Relaxed structures from a DFT study of a vacancy of S next to interstitial H in WS2 (P63/mmc); 2H polytype, at the measured lattice

They can include metastable forms, forms that only their symmetry keeps from distorting, and reference structures, such as a clean host or a free molecule. Many lattices were held, and may come from another functional. Learned potentials proposed many of the starting structures, and made any amorphous part.

A supercell with the defect (1 H, 47 S and 24 W atoms, charge -1, net moment 2 μB), relaxed in r2SCAN:
72
Lattice="-9.459 5.4612 0 -9.459 -5.4612 0 3.153 0 12.323" pbc="T T T"
S -7.875 -4.559 1.521
S -12.607 -1.826 1.525
S -9.453 -1.825 1.522
S -6.301 -1.827 1.524
S -3.148 -1.827 1.526
S -14.183 0.904 1.525
S -11.031 0.904 1.524
S -7.878 0.903 1.525
S -4.725 0.903 1.526
S -1.572 0.902 1.522
S -9.453 3.634 1.524
S -6.301 3.634 1.526
W -9.452 -3.648 3.082
W -6.301 -3.648 3.09
W -14.183 -0.917 3.091
W -11.029 -0.918 3.089
W -7.877 -0.919 3.09
W -4.724 -0.918 3.091
W -1.57 -0.916 3.09
W -12.606 1.813 3.091
W -9.453 1.814 3.09
W -6.3 1.813 3.091
W -3.146 1.813 3.09
W -7.877 4.545 3.09
S -7.882 -4.555 4.654
S -12.605 -1.827 4.655
S -9.454 -1.832 4.654
S -6.302 -1.827 4.655
S -3.147 -1.825 4.656
S -14.185 0.905 4.656
S -11.03 0.903 4.655
S -7.878 0.903 4.655
S -4.723 0.905 4.655
S -1.566 0.907 4.654
S -9.454 3.635 4.655
S -6.302 3.635 4.655
S -6.37 -3.639 7.676
S -11.001 -0.955 7.678
S -7.921 -0.956 7.679
S -14.182 -0.908 7.67
S -4.739 -0.908 7.67
S -1.55 -0.849 7.678
S -12.613 1.826 7.659
S -9.461 1.834 7.674
S -6.309 1.825 7.659
S -3.092 1.821 7.676
S -7.914 4.613 7.678
H -9.459 -3.637 8.34
W -12.597 -1.822 9.237
W -6.324 -1.821 9.238
W -3.146 -1.806 9.222
W -14.202 0.923 9.221
W -11.038 0.906 9.226
W -7.886 0.906 9.226
W -4.721 0.923 9.222
W -9.462 3.664 9.24
W -6.319 3.655 9.221
W -7.907 -4.531 9.291
W -9.462 -1.837 9.295
W -1.557 0.93 9.291
S -6.296 -3.632 10.814
S -14.194 -0.902 10.779
S -11.046 -0.894 10.816
S -7.876 -0.894 10.816
S -4.728 -0.902 10.78
S -1.584 -0.914 10.815
S -12.616 1.829 10.78
S -9.461 1.824 10.786
S -6.306 1.829 10.779
S -3.166 1.829 10.815
S -7.879 4.547 10.814
S -9.461 -3.635 10.875

A supercell with the defect (1 H, 47 S and 24 W atoms, charge -1, net moment 2 μB), relaxed in HSE06:
72
Lattice="-9.459 5.4612 0 -9.459 -5.4612 0 3.153 0 12.323" pbc="T T T"
S -7.876 -4.562 1.535
S -12.607 -1.829 1.538
S -9.454 -1.828 1.535
S -6.301 -1.83 1.538
S -3.148 -1.83 1.538
S -14.183 0.901 1.538
S -11.031 0.901 1.538
S -7.878 0.9 1.538
S -4.725 0.9 1.538
S -1.572 0.899 1.535
S -9.454 3.631 1.537
S -6.301 3.631 1.539
W -9.453 -3.651 3.084
W -6.302 -3.651 3.091
W -14.183 -0.92 3.092
W -11.029 -0.921 3.09
W -7.878 -0.921 3.091
W -4.724 -0.921 3.091
W -1.57 -0.919 3.091
W -12.607 1.81 3.091
W -9.454 1.811 3.091
W -6.301 1.81 3.091
W -3.146 1.81 3.09
W -7.877 4.542 3.091
S -7.881 -4.558 4.643
S -12.606 -1.83 4.644
S -9.454 -1.835 4.643
S -6.302 -1.83 4.644
S -3.147 -1.829 4.644
S -14.185 0.902 4.644
S -11.03 0.9 4.643
S -7.878 0.9 4.643
S -4.724 0.902 4.644
S -1.567 0.904 4.642
S -9.454 3.633 4.644
S -6.302 3.632 4.644
S -6.367 -3.635 7.688
S -14.184 -0.904 7.68
S -11.002 -0.949 7.691
S -7.918 -0.95 7.691
S -4.737 -0.904 7.681
S -1.551 -0.848 7.69
S -12.612 1.829 7.671
S -9.461 1.836 7.685
S -6.309 1.828 7.671
S -3.095 1.824 7.688
S -7.912 4.613 7.69
H -9.459 -3.636 8.344
W -12.6 -1.818 9.236
W -6.321 -1.817 9.236
W -3.146 -1.804 9.222
W -14.201 0.926 9.221
W -11.038 0.91 9.226
W -7.886 0.91 9.226
W -4.722 0.926 9.222
W -9.462 3.664 9.239
W -6.318 3.658 9.221
W -7.904 -4.529 9.291
W -9.461 -1.831 9.296
W -1.56 0.931 9.292
S -6.295 -3.628 10.801
S -14.195 -0.898 10.766
S -11.048 -0.892 10.803
S -7.873 -0.891 10.803
S -4.727 -0.898 10.768
S -1.583 -0.913 10.802
S -12.616 1.832 10.768
S -9.461 1.826 10.774
S -6.306 1.832 10.767
S -3.168 1.833 10.801
S -7.879 4.548 10.801
S -9.461 -3.632 10.863

A supercell with the defect (1 H, 47 S and 24 W atoms, charge -1, net moment 2 μB), relaxed in PBEsol:
72
Lattice="-9.459 5.4612 0 -9.459 -5.4612 0 3.153 0 12.323" pbc="T T T"
S -7.874 -4.561 1.518
S -12.607 -1.828 1.523
S -9.453 -1.827 1.519
S -6.299 -1.829 1.522
S -3.147 -1.83 1.524
S -14.182 0.901 1.524
S -11.03 0.903 1.523
S -7.877 0.902 1.523
S -4.724 0.901 1.524
S -1.572 0.9 1.519
S -9.453 3.631 1.522
S -6.3 3.632 1.524
W -9.451 -3.65 3.081
W -6.3 -3.65 3.088
W -14.181 -0.92 3.091
W -11.028 -0.92 3.088
W -7.877 -0.921 3.088
W -4.723 -0.92 3.091
W -1.569 -0.919 3.088
W -12.605 1.811 3.09
W -9.453 1.812 3.09
W -6.299 1.811 3.09
W -3.145 1.811 3.088
W -7.877 4.542 3.089
S -7.879 -4.558 4.652
S -12.604 -1.83 4.656
S -9.453 -1.833 4.652
S -6.302 -1.83 4.655
S -3.146 -1.828 4.656
S -14.184 0.902 4.656
S -11.029 0.9 4.655
S -7.877 0.901 4.655
S -4.722 0.903 4.656
S -1.567 0.904 4.652
S -9.453 3.634 4.655
S -6.301 3.633 4.656
S -6.368 -3.637 7.677
S -11.002 -0.951 7.679
S -7.922 -0.952 7.68
S -14.181 -0.907 7.672
S -4.741 -0.906 7.673
S -1.552 -0.848 7.678
S -12.613 1.828 7.659
S -9.462 1.839 7.678
S -6.311 1.827 7.66
S -3.095 1.822 7.677
S -7.914 4.614 7.679
H -9.461 -3.635 8.335
W -12.596 -1.821 9.24
W -6.327 -1.82 9.241
W -3.147 -1.805 9.224
W -14.202 0.926 9.223
W -11.041 0.909 9.228
W -7.886 0.908 9.228
W -4.723 0.926 9.224
W -9.463 3.669 9.244
W -6.32 3.657 9.222
W -7.907 -4.529 9.289
W -9.464 -1.835 9.294
W -1.559 0.932 9.29
S -6.298 -3.633 10.816
S -14.194 -0.901 10.781
S -11.042 -0.892 10.819
S -7.881 -0.893 10.818
S -4.729 -0.9 10.782
S -1.587 -0.908 10.817
S -12.617 1.832 10.783
S -9.462 1.827 10.788
S -6.307 1.832 10.783
S -3.166 1.827 10.817
S -7.877 4.553 10.816
S -9.462 -3.633 10.873

A supercell with the defect (1 H, 47 S and 24 W atoms, charge -1, net moment 2 μB), relaxed in RPBE:
72
Lattice="-9.459 5.4612 0 -9.459 -5.4612 0 3.153 0 12.323" pbc="T T T"
S -7.875 -4.561 1.506
S -12.607 -1.828 1.51
S -9.453 -1.828 1.507
S -6.301 -1.829 1.509
S -3.147 -1.829 1.51
S -14.183 0.902 1.51
S -11.031 0.902 1.509
S -7.878 0.901 1.509
S -4.724 0.901 1.511
S -1.572 0.9 1.508
S -9.453 3.632 1.508
S -6.301 3.632 1.511
W -9.452 -3.65 3.086
W -6.302 -3.65 3.092
W -14.182 -0.919 3.093
W -11.029 -0.921 3.092
W -7.878 -0.921 3.092
W -4.723 -0.92 3.093
W -1.569 -0.919 3.092
W -12.606 1.811 3.092
W -9.453 1.811 3.092
W -6.3 1.811 3.092
W -3.145 1.811 3.092
W -7.878 4.543 3.092
S -7.882 -4.557 4.675
S -12.605 -1.829 4.675
S -9.454 -1.835 4.675
S -6.302 -1.829 4.674
S -3.146 -1.828 4.674
S -14.185 0.903 4.674
S -11.03 0.901 4.674
S -7.878 0.901 4.673
S -4.723 0.903 4.674
S -1.566 0.905 4.675
S -9.454 3.633 4.674
S -6.302 3.633 4.674
S -12.613 1.828 7.639
S -6.309 1.828 7.64
S -6.372 -3.637 7.656
S -10.999 -0.955 7.658
S -7.923 -0.956 7.659
S -14.18 -0.907 7.652
S -4.74 -0.907 7.653
S -1.549 -0.844 7.657
S -9.461 1.839 7.657
S -3.09 1.822 7.656
S -7.915 4.618 7.658
H -9.46 -3.635 8.325
W -12.595 -1.821 9.237
W -6.327 -1.82 9.237
W -3.145 -1.804 9.22
W -14.203 0.926 9.219
W -11.039 0.908 9.223
W -7.885 0.907 9.224
W -4.721 0.927 9.219
W -9.462 3.67 9.24
W -6.32 3.658 9.218
W -7.908 -4.527 9.287
W -9.463 -1.836 9.291
W -1.556 0.933 9.287
S -6.297 -3.632 10.83
S -14.194 -0.9 10.793
S -11.043 -0.891 10.832
S -7.879 -0.892 10.831
S -4.728 -0.9 10.795
S -1.586 -0.91 10.831
S -12.616 1.831 10.795
S -9.461 1.826 10.8
S -6.306 1.832 10.794
S -3.166 1.828 10.83
S -7.877 4.551 10.83
S -9.461 -3.633 10.889
